When InAlSbAs (space group P3m1) is calculated with vdW-DF-C09 (remark: doubtful: it includes the strain energy of another functional's geometry), the formation energy is -0.18 eV per atom.
When Ag<sub>2</sub>Cu<sub>3</sub>NiSn<sub>2</sub> (space group Amm2) is calculated with PBEsol, the formation energy is 0.01 eV per atom.